reaction Ru(EtCp)(dmpd)* → Ru(CH3C(CH)CHC(CH2)CH3)(EtCp)* + H* on Ru(0001) precovered with 5.0 H per nm², 1.59 nm² cell, dmpd: 2,4-dimethylpentadienyl by harmonic transition-state theory on RPBE//rev-vdW-DF2 (remark: the search may have missed a lower arrangement of the layer; any barrier to entering the layer is left out; may be too fast, as any rise to the separated fragments isn't counted) → log10 γ (reaction probability per gas-phase collision with the surface, no blocking by the layer, 300 °C) -19.5